Calculated properties

[r2SCAN] Ti5Mn4Pd in P4/mmm: elastic constant (C11) = 258 GPa, elastic constant (C12) = 53.7 GPa, elastic constant (C13) = 65.5 GPa, elastic constant (C33) = 240 GPa, elastic constant (C44) = 57.1 GPa, elastic constant (C66) = 64.1 GPa
[r2SCAN+rVV10] La4Bi2PTe in P2/m: elastic constant (C11) = 104 GPa, elastic constant (C12) = 32.2 GPa, elastic constant (C13) = 46.1 GPa, elastic constant (C22) = 105 GPa, elastic constant (C23) = 46.5 GPa, elastic constant (C33) = 90.8 GPa
[r2SCAN+rVV10] C8H12NNaO10 in P-1: elastic constant (C11) = 32.0 GPa, elastic constant (C12) = 19.2 GPa, elastic constant (C13) = 7.2 GPa, elastic constant (C22) = 40.4 GPa, elastic constant (C23) = 17.6 GPa, elastic constant (C33) = 39.2 GPa
[r2SCAN] SnScCuS3 in Cmc21, No. 36: elastic constant (C11) = 118 GPa, elastic constant (C12) = 32.5 GPa, elastic constant (C13) = 15.1 GPa, elastic constant (C22) = 75.5 GPa, elastic constant (C23) = 11.6 GPa, elastic constant (C33) = 103 GPa
[r2SCAN] Mo6LuSe8 in R-3, No. 148: elastic constant (C11) = 110 GPa, elastic constant (C12) = 49.8 GPa, elastic constant (C13) = 60.1 GPa, elastic constant (C33) = 212 GPa, elastic constant (C44) = 47.3 GPa, elastic constant (C14) = 16.0 GPa
[r2SCAN+rVV10] C8H6ClN3O2S4 in P-1: elastic constant (C24) = -1.0 GPa, elastic constant (C25) = 1.2 GPa, elastic constant (C26) = -6.4 GPa, elastic constant (C34) = -0.4 GPa, elastic constant (C35) = 3.4 GPa, elastic constant (C36) = -4.1 GPa
[r2SCAN] IrCr4V5 in P4/mmm, No. 123: elastic constant (C11) = 306 GPa, elastic constant (C12) = 70.7 GPa, elastic constant (C13) = 71.7 GPa, elastic constant (C33) = 310 GPa, elastic constant (C44) = 53.1 GPa, elastic constant (C66) = 64.6 GPa
[r2SCAN] tribarium tungstate in P1, No. 1: elastic constant (C44) = 38.6 GPa, elastic constant (C55) = 30.5 GPa, elastic constant (C66) = 42.2 GPa, elastic constant (C14) = 1.2 GPa, elastic constant (C15) = -5.2 GPa, elastic constant (C16) = 6.2 GPa